First-principles data

| compound | space group | functional | remark | νLO(Γ) [1/cm] | experimental value |
|---|---|---|---|---|---|
| gahnite (zinc aluminate) | - | BLYP | the highest of several | 778 | - |
| cubic ytterbium monotelluride | Fm-3m, cubic | DFT-LDA | the same as its TO mode, since it is a metal in this method | 133 | zone-centre LO phonon 145 cm⁻¹ (IR) |
| xenotime YPO4 | I41/amd | HSE06 hybrid DFT | the highest of several in any direction | 1202 | - |
| rock salt europium(II) telluride | - | vdW-DF3-opt2 | the same as its TO mode, since it is a metal in this method | 120 | EuTe (phase not stated): zone-centre LO phonon 145 cm⁻¹ (1.8 K, resonant Raman scattering) |